First-principles data

1. KBH4(100) (space group P4_2/nmc), 11.6 Å film: PBEsol ionization potential 6.40 eV
2. Mn2GeSe4(101) (space group I-42m), 15.2 Å film: r²SCAN (remark: not the ground state) maximum local spin moment 4.430 Bohr magnetons
3. HfZrNi2GaSb (space group Fdd2): HSE06 formation energy per atom -0.81 eV atom⁻¹
4. LaGe (space group Pnma), Ga_Ge center, 25% Ga: HISS+SOC DOS within ~0.4 eV of EF 0.640 states/eV per atom